Calculated properties

GdPt2In (P6_3/mmc), (10-10) surface plane, 11.8 Å thin film; HSE06; work function φ: 3.67 eV
CoAg2Cu (Pmm2), Mn atom occupying a Cu lattice site (MnCu), dopant: Mn, 25%; r²SCAN (remark: doubtful: the cells may be in different spin or electronic states, so their differences needn't come from the stated change); average DOS within approximately ±0.4 eV of the Fermi level: 0.449 states/eV per atom; spin polarization near E_F: -34.48 %; net magnetic moment of the simulation cell (spin only): 11.6 μ_B
CsRbBr2F12 (R-3m); LAK (remark: doubtful: it includes the strain energy of another functional's geometry); CsBrF6–RbBrF6 mixing energy (R-3m endmembers as reference): 2.137 meV per atom
CoNi4 (I4/m), (110) surface plane, 7.8 Å thin film; MACE-MPA-0 (machine-learned potential); surface energy per unit area: 2.85 J/m2
HfZr3Pd2 (P4mm), In atom occupying a Pd lattice site (InPd) (next to 8 Zr), 1-in-8 replacement; r²SCAN; average DOS within approximately ±0.4 eV of the Fermi level: 0.669 states/eV per atom
MgAlGaSe2Te2 (C2); r²SCAN (remark: doubtful); CBM effective mass: 0.39 m_e
Sn5Te6 (C2/m); r2SCAN+SOC; average DOS within approximately ±0.4 eV of the Fermi level: 0.471 states/eV per atom
AgCu2PS4 (Pmn2_1), Mn atom occupying a P lattice site (MnP), 1-in-4 replacement; PBEsol; net magnetic moment of the simulation cell (spin only): 2 μ_B; maximum local spin moment: 1.798 μ_B